Simulation summary

- antiperovskite Sc3InN [Pm-3m]: DFT-PBEsol formation energy -1.24 eV per atom
- Sn2Ge2SeSTe2 [Pm, No. 6], periodic 1/1 multilayer: MACE-MPA-0 (machine-learned potential) formation energy -0.26 eV per atom